Computed values

Q: What does r2SCAN+U give for Tl$_{2}$CuMoF$_{6}$ (No. 225)?
A: The calculated energy band gap is 0.67 eV.

Q: What does hybrid DFT (HSE06) give for BaZrB$_{2}$O$_{6}$ (No. 4)?
A: The calculated minimum direct energy gap is 5.34 eV.

Task: estimate the r2SCAN+U+rVV10 result for potassium tetrachloromanganate(II) (No. 227) (remark: the magnetic order is undecided).
Answer: magnetic moment 0.00 Bohr magnetons per atom

Q: What does DFT (r2SCAN) give for YSn (No. 62)?
A: The magnetic moment is 0.00 Bohr magnetons per atom.

Task: estimate the DFT (r2SCAN) result for Na$_{4}$CaO$_{3}$ (No. 2).
Answer: mean atomic volume 15.4 Å3/atom

Task: estimate the DFT (r2SCAN) result for magnesium carbodiimide (No. 62).
Answer: mass density 2.53 g/cc, energy above the convex hull of competing phases 30 meV per atom and cohesion energy 5.45 eV atom⁻¹

Q: What does DFT (r2SCAN) give for Na$_{2}$TcF$_{6}$ (No. 136)?
A: The mass density is 3.41 g/cc, the energy above the convex hull of competing phases is -94 meV per atom and the cohesion energy is 4.32 eV atom⁻¹.

Q: What does r2SCAN+rVV10 give for protactinium(V) fluoride (No. 85)?
A: The mass density is 7.39 g/cc, the energy above the convex hull of competing phases is -196 meV per atom and the cohesion energy is 5.89 eV atom⁻¹.
When PaF5 (tetragonal, I-42d) is measured, the density is 6.28 g/cm³.

Q: What does DFT (r2SCAN) give for Mn3Ge2Sb (P-6m2)?
A: The magnetic moment is 0.00 Bohr magnetons per atom.

Q: What does DFT (r2SCAN) give for MgAu$_{2}$Pb (No. 194)?
A: The heat of formation is -0.27 eV atom⁻¹.

Q: What does HSEsol give for Cu$_{2}$ZnSiPo$_{4}$ (No. 82)?
A: The calculated energy band gap is 0.18 eV.

Q: What does DFT (r2SCAN) give for MnBeGe (No. 194)?
A: The magnetic moment is 0.00 Bohr magnetons per atom.

Task: estimate the DFT (r2SCAN) result for NaCl-type holmium monobismuthide.
Answer: mass density 10.05 g/cc and electronic DOS g(E$_{F}$) 0.11 per eV per atom

Task: estimate the r2SCAN+U result for Ca2Fe3O7 (P-1).
Answer: heat of formation -2.16 eV atom⁻¹

Q: What does DFT-PBE give for KZrH$_{5}$ (No. 85) (NSP calculation)?
A: The heat of formation is -0.32 eV atom⁻¹.

Q: What does DFT-PBE give for GdPt$_{8}$ (No. 166)?
A: The magnetic moment is 0.77 Bohr magnetons per atom.